compound & system & theory & remark & distance from Zr to its nearest bonded N neighbour [Å] & longest Zr–N bond [Å] & distance from Zr to its nearest bonded C neighbour [Å] & longest Zr–C bond [Å] & shortest adsorbate–surface Zr–O distance [Å] & d$_{max}$(Zr–O_surf) [Å] \\
\hline
hydroxylated β-Ga2O3(010), with 5.8 terminal OH and 5.8 bridging OH per nm² & Zr atom (in C9H17N2Zr; bonded to 2 N and 5 C, and to 3 O of the surface) of the adsorbed product of the step O-H* + ZrCp(NMe2)3 → O-Zr(C5H5)(NMe2)2* + HNMe2, coverage 0.73 per nm² & r2SCAN+rVV10 & the product may have lower forms & 2.10 & 2.33 & 2.54 & 2.61 & 2.21 & 2.29 \\